Calculated properties

When YTiSbO6 (space group P312) is calculated with a calculation of effective masses (r²SCAN on HSE06's structure, without spin-orbit coupling), the avg. mh* is 4.84 m_0, the conduction-band density of states effective mass is 1.34 m_0, the effective electron mass mn* in the direction of lowest mass is 0.91 m_0, the largest principal value of the conduction-band effective mass tensor is 3.74 m_0, the energy separation to the next conduction band at the CBM is 0.74 eV and the m*_DOS,h is 15.16 m_0.
When LiH2PO2 (space group No. 12) is calculated with r²SCAN+D4, averaged at 300 K, the avg. mh* is 4.79 m_0.
When MnBaAsF (space group No. 129) is calculated with r²SCAN+rVV10, averaged at 300 K, the avg. mh* is 0.72 m_0.
When Li2GeTeO6 (space group No. 146) is calculated with a calculation of effective masses (r²SCAN on HSE06's structure, without spin-orbit coupling), the avg. mh* is 6.32 m_0, the conduction-band density of states effective mass is 0.55 m_0, the effective electron mass mn* in the direction of lowest mass is 0.49 m_0, the largest principal value of the conduction-band effective mass tensor is 0.75 m_0, the energy separation to the next conduction band at the CBM is 3.21 eV and the m*_DOS,h is 19.40 m_0.
We ran r²SCAN, averaged at 300 K on gamma-MnS (space group No. 186) and found that its avg. mh* is 3.85 m_0.
We ran a calculation of effective masses (r²SCAN on HSE06's structure, without spin-orbit coupling) on Li2MgSiO4 (space group I-4) and found that its avg. mh* is 5.29 m_0, its conduction-band density of states effective mass is 0.50 m_0, its effective electron mass mn* in the direction of lowest mass is 0.48 m_0, its largest principal value of the conduction-band effective mass tensor is 0.52 m_0, its energy separation to the next conduction band at the CBM is 1.62 eV and its m*_DOS,h is 16.15 m_0.
When ZrAg2Br6 (space group No. 148) is calculated with r²SCAN+D4, averaged at 300 K, the avg. mh* is 3.00 m_0.
When HgCaO2 (space group No. 166) is calculated with r²SCAN+rVV10, averaged at 300 K, the avg. mh* is 1.53 m_0.